First-principles data

When an In atom (bonded to 5 O at 2.07 to 2.22 Å) in non-crystalline In-Ga oxide of metal composition In:Ga = 1:1 (non-defective cell, melt-quench realization 5) is calculated with LAK on r2SCAN geometries (remark: such values missed their lab check, which had only other elements; a learned potential made the glass), the quadrupole coupling C_Q of ¹¹⁵In is 181 MHz.